Calculations on the reaction Si-O + HF → Si-F + H-O of one molecule with one Si-O bond in porous low-k organosilicate glass (SiCOH) with two methyl groups per three Si atoms (simulated as Si$_{27}$C$_{18}$O$_{45}$H$_{54}$) (single typical site: bond length 1.62 Å, Si under attack with 3 O and 1 C neighbors, departing O with 2 Si neighbors and a bond angle of 141°) with PBE0-D3(BJ) on r²SCAN+rVV10 geometries (remark: the glass is a bond-switching model) yield a calculated Γ-point band gap of the cell before the molecule is introduced of 7.82 eV, a calculated E$_{g}$ (supercell, Γ, pre-reaction complex) of 7.92 eV, a calculated gamma-point energy gap of the simulation cell at the TS geometry of 7.59 eV and a calculated Γ–Γ gap of the periodic cell in the product configuration of 7.70 eV.

With PBE0-D3(BJ) on r²SCAN+rVV10 geometries, we obtain for the reaction Si-O + H2O → Si-OH + H-O of one molecule with one Si-O bond in amorphous Hf2Si2O5N2 (at one 1.59 Å bond picked as typical, with the attacked Si bonded to 3 O and 1 N, and the leaving O to 2 Si at an angle of 171° to the bond) (remark: a learned potential made the glass; the highest of 2 saddles; the attacked bond doesn't fully break; a higher saddle may lie on the way) a calculated gamma-point energy gap of the simulation cell at the TS geometry of 4.90 eV.

With PBE0-D3(BJ) on r²SCAN+rVV10 geometries, we obtain for the reaction Si-O + H2O → Si-OH + H-O of one molecule with one Si-O bond in SiOCN glass (H atomic fraction 11%, model stoichiometry Si$_{40}$O$_{40}$N$_{18}$C$_{10}$H$_{14}$) (at one 1.67 Å bond in a bridge with Si–O–Si angle 172°, chosen for an energetically low product, nearest neighbours 3 O and 1 C for the attacked Si and 2 Si for the leaving O) (remark: the glass is a bond-switching model) a calculated Γ-point band gap of the cell before the molecule is introduced of 6.46 eV, a calculated E$_{g}$ (supercell, Γ, pre-reaction complex) of 6.41 eV, a calculated gamma-point energy gap of the simulation cell at the TS geometry of 6.43 eV and a calculated Γ–Γ gap of the periodic cell in the product configuration of 6.60 eV.

Calculations on the reaction Si-OH + HCl → Si-Cl + H2O of one molecule with one Si-OH bond in amorphous SiO$_{2}$ with one OH group per six Si atoms (Si$_{36}$O$_{75}$H$_{6}$ model) (for a single site chosen for its low-energy transition state, bond length 1.61 Å, the Si under attack bound to 4 O and the departing O to 1 H and 1 Si at 125° to that bond) with PBE0-D3(BJ) on r²SCAN+rVV10 geometries (remark: the glass is a bond-switching model) yield a calculated Γ-point band gap of the cell before the molecule is introduced of 8.26 eV, a calculated E$_{g}$ (supercell, Γ, pre-reaction complex) of 7.74 eV and a calculated Γ–Γ gap of the periodic cell in the product configuration of 8.11 eV.

With PBE0-D3(BJ) on r²SCAN+rVV10 geometries, we obtain for the reaction Si-H + NH3 → Si-NH2 + H2 of one molecule with one Si-H bond in non-crystalline SiCN hydrogenated to 39 at.% H (cell formula Si$_{36}$N$_{22}$C$_{28}$H$_{54}$) (single representative site, d(Si–H) = 1.47 Å, attacked Si coordination: 1 H + 3 N, leaving H coordination: 1 Si) (remark: the glass is a bond-switching model) a calculated Γ-point band gap of the cell before the molecule is introduced of 5.49 eV, a calculated E$_{g}$ (supercell, Γ, pre-reaction complex) of 5.45 eV, a calculated gamma-point energy gap of the simulation cell at the TS geometry of 5.48 eV and a calculated Γ–Γ gap of the periodic cell in the product configuration of 5.41 eV.

With PBE0-D3(BJ) on r²SCAN+rVV10 geometries, we obtain for the reaction Si-N + H2O → Si-OH + H-N of one molecule with one Si-N bond in silicon-rich a-SiN:H ([H] = 13 at.%, cell composition Si$_{52}$N$_{56}$H$_{16}$) (at one 1.75 Å bond picked for a low transition state, with the attacked Si bonded to 3 N and 1 Si, and the leaving N to 1 H and 2 Si at angles of 109° and 123° to the bond) (remark: the glass is a bond-switching model) a calculated Γ-point band gap of the cell before the molecule is introduced of 3.99 eV and a calculated E$_{g}$ (supercell, Γ, pre-reaction complex) of 3.97 eV.

Calculations on the reaction Si-N + NH3 → Si-NH2 + H-N of one molecule with one Si-N bond in hydrogenated amorphous silicon nitride (a-SiN:H, 20 at.% H, Si$_{44}$N$_{62}$H$_{26}$ supercell) (attack at the Si of one SiN4 unit, 1.71 Å bond taken as typical, leaving N shared by 3 Si at 111° and 131° to this bond) with PBE0-D3(BJ) on r²SCAN+rVV10 geometries (remark: the glass is a bond-switching model; the attacked bond doesn't fully break) yield a calculated gamma-point energy gap of the simulation cell at the TS geometry of 6.03 eV and a calculated Γ–Γ gap of the periodic cell in the product configuration of 5.90 eV.

With PBE0-D3(BJ) on r²SCAN+rVV10 geometries, we obtain for the reaction Zn-O + HF → Zn-F + H-O of one molecule with one Zn-O bond in amorphous InGaZnO4 (at one 1.97 Å bond picked as typical, with the attacked Zn bonded to 5 O, and the leaving O to 1 Ga, 1 Zn and 1 In at angles of 99° and 126° to the bond) (remark: a learned potential made the glass; the molecule falls apart with no barrier; the attacked bond doesn't fully break) a calculated Γ–Γ gap of the periodic cell in the product configuration of 3.23 eV.

Calculations on the reaction Si-O + H2O → Si-OH + H-O of one molecule with one Si-O bond in amorphous HfSiO4 (at one 1.62 Å bond picked as typical, with the attacked Si bonded to 4 O, and the leaving O to 2 Si at an angle of 140° to the bond) with PBE0-D3(BJ) on r²SCAN+rVV10 geometries (remark: a learned potential made the glass) yield a calculated Γ-point band gap of the cell before the molecule is introduced of 6.72 eV, a calculated E$_{g}$ (supercell, Γ, pre-reaction complex) of 6.83 eV and a calculated Γ–Γ gap of the periodic cell in the product configuration of 6.75 eV.

Calculations on the reaction Si-Si + NH3 → Si-NH2 + H-Si of one molecule with one Si-Si bond in amorphous SiC:H with a hydrogen content of 42 at.% (simulation cell Si$_{40}$C$_{44}$H$_{60}$) (one site selected for a low-lying transition state, d(Si–Si) = 2.47 Å, attacked Si with 3 C and 1 Si neighbors, leaving Si with 3 C and 1 Si, ∠ at the latter = 101°, 110° and 119° from this bond) with r²SCAN+rVV10 (remark: the glass is a bond-switching model) yield a calculated Γ-point band gap of the cell before the molecule is introduced of 3.24 eV, a calculated E$_{g}$ (supercell, Γ, pre-reaction complex) of 3.10 eV, a calculated gamma-point energy gap of the simulation cell at the TS geometry of 2.10 eV and a calculated Γ–Γ gap of the periodic cell in the product configuration of 3.31 eV.

Calculations on the reaction Si-N + H2 → Si-H + H-N of one molecule with one Si-N bond in amorphous Si2N2O (at one 1.73 Å bond picked as typical, with the attacked Si bonded to 1 O and 3 N, and the leaving N to 3 Si at angles of 86° and 119° to the bond) with PBE0-D3(BJ) on r²SCAN+rVV10 geometries (remark: a learned potential made the glass; the highest of 3 saddles; the attacked bond doesn't fully break) yield a calculated gamma-point energy gap of the simulation cell at the TS geometry of 5.24 eV.

Calculations on the reaction Si-O + H2 → Si-H + H-O of one molecule with one Si-O bond in Si$_{30}$C$_{10}$O$_{55}$H$_{30}$ supercell representing OSG (SiCOH) with 1 terminal methyl per 3 Si (a single typical 1.6 Å bond between the attacked Si (bound to 4 O) and the leaving O (bound to 2 Si, bond angle 164°)) with r²SCAN+rVV10 (remark: the glass is a bond-switching model) yield a calculated Γ-point band gap of the cell before the molecule is introduced of 6.20 eV, a calculated E$_{g}$ (supercell, Γ, pre-reaction complex) of 6.26 eV, a calculated gamma-point energy gap of the simulation cell at the TS geometry of 5.48 eV and a calculated Γ–Γ gap of the periodic cell in the product configuration of 6.10 eV.

With PBE0-D3(BJ) on r²SCAN+rVV10 geometries, we obtain for the reaction P-O + NH3 → P-NH2 + H-O of one molecule with one P-O bond in B/P co-doped amorphous silica (3 B and 2 P per 14 Si, Si$_{28}$B$_{6}$P$_{4}$O$_{75}$ supercell) (local environment of one typical 1.56 Å bond: 4 O around the attacked P, 1 P and 1 Si around the departing O, with a 151° bond angle at the latter) (remark: the glass is a bond-switching model) a calculated Γ-point band gap of the cell before the molecule is introduced of 7.81 eV, a calculated E$_{g}$ (supercell, Γ, pre-reaction complex) of 6.19 eV and a calculated Γ–Γ gap of the periodic cell in the product configuration of 7.55 eV.

With PBE0-D3(BJ) on r²SCAN+rVV10 geometries, we obtain for the reaction Si-N + NH3 → Si-NH2 + H-N of one molecule with one Si-N bond in a-Si$_{3}$N$_{4}$ (attack at the Si of one SiN4 unit, 1.74 Å bond taken as typical, leaving N shared by 3 Si at 109° and 130° to this bond) (remark: a learned potential made the glass; the attacked bond doesn't fully break) a calculated Γ–Γ gap of the periodic cell in the product configuration of 4.94 eV.

With PBE0-D3(BJ) on r²SCAN+rVV10 geometries, we obtain for the reaction Al-O + CH3OH → Al-OCH3 + H-O of one molecule with one Al-O bond in a-Al$_{2}$O$_{3}$ (for one 1.91 Å bond chosen as representative, with 5 O around the Al under attack and 4 Al around the leaving O, at 91°, 92° and 156° to the bond) (remark: a learned potential made the glass) a calculated Γ-point band gap of the cell before the molecule is introduced of 6.40 eV and a calculated E$_{g}$ (supercell, Γ, pre-reaction complex) of 6.42 eV.

Calculations on the reaction Si-H + H2 → Si-H + H2 of one molecule with one Si-H bond in hydrogenated amorphous silicon, with 10% H (modelled as H12Si108) (at one 1.5 Å bond picked for a low transition state, with the attacked Si bonded to 1 H and 3 Si, and the leaving H to 1 Si) with r²SCAN+rVV10 (remark: a learned potential made the glass; the highest of 2 saddles; a higher saddle may lie on the way) yield a calculated gamma-point energy gap of the simulation cell at the TS geometry of 0.94 eV.